| Formula | Symmetry | Theory | Average bond length from Se to its 9 closest atoms [Å] |
|---|---|---|---|
| K₂Rb₂SeS | Pmn2₁ | HSE06 | 3.462 |